Calculated properties

## La2S3 (space group C2/m), Bi dopant on a S site (site 2 of 2), doped with 16.7% bismuth
PBEsol results
total spin magnetic moment of the cell: 1 Bohr magnetons
max. atomic spin moment m_s: 0.422 Bohr magnetons